bare Cu(111) substrate, ordered monolayer of the sulfonic acid C10H5F17O3S (R-SO3H → RSO3* + ½ H2, R = 1H,1H,2H,2H-perfluorodecyl) / rev-vdW-DF2 (remark: not checked against measurements; a small difference, which magnifies errors) / reaction energy per added molecule (on going from 2.60 to 3.04 per nm², negative if favourable) -2.0 eV / reaction energy per added molecule (on going from 3.04 to 3.64 per nm², negative if favourable) -2.2 eV